First-principles data

According to DFT (r2SCAN), Y6Bi2Sb3Te (space group C2/m, no. 12) has a density of electronic states g(E) within roughly 0.4 eV on either side of the Fermi level of 0.210 states/eV per atom. According to DFT (r2SCAN), Cd_Cu in Au4CuSn3 intermetallic (space group P-6m2, no. 187) (1/4 substitution) has a density of electronic states g(E) within roughly 0.4 eV on either side of the Fermi level of 0.372 states/eV per atom. According to rVV10, S_Te (site 2 of 3) in HfPt3Se5Te3 (space group P3m1, no. 156) (1/9 substitution) has a density of electronic states g(E) within roughly 0.4 eV on either side of the Fermi level of 0.331 states/eV per atom. At the OFR2 level, Na_Ca in CaIn3 intermetallic (space group P6_3/mmc, no. 194) (1/6 substitution) shows a density of electronic states g(E) within roughly 0.4 eV on either side of the Fermi level of 0.504 states/eV per atom.